First-principles data

We ran r2SCAN+U on CsMn3O6 in C2/m and found that its average Bader volume of Cs is 37.4 Å³, its average Bader volume of Mn is 7.1 Å³ and its average Bader volume of O is 14.0 Å³.